Calculated properties

According to HSE06 with spin–orbit coupling, the Cd0.9375Zn0.0625Te/Cd0.6875Mg0.3125S0.25Te0.75 heterojunction on a (001) CdTe substrate has an electron barrier from the first layer into the second of 0.00937 eV, a hole barrier from the first layer into the second of 0.217 eV, a computed first layer's gap of 1.27 eV and a computed second layer's gap of 1.50 eV.

At the a dielectric-dependent hybrid with spin–orbit coupling level, the KSb0.75Ta0.25O3/KTaO3 heterojunction on a (001) KSb0.75Ta0.25O3 substrate (remark: this method failed a lab check: barrier for electrons) shows an electron barrier from the first layer into the second of 0.935 eV.

According to r2SCAN+rVV10, Fm-3m Ni(110) on Pnma SrGd2O4(001) has a shortest distance across of 1.92 Å and an interface dipole of 1.05 eV.

At the r2SCAN+rVV10 with HSE06 band edges level, Fm-3m NaH(100) on P63mc CdSe(10-10) shows a valence offset (film less substrate) of -1.15 eV and a conduction offset (film less substrate) of 2.28 eV.